{"formula": "SrPdSb", "sg": "I41md", "case": "(100) surface, 4.5 Å film", "xc": "DFT (r2SCAN)", "electron work function [eV]": 3.1}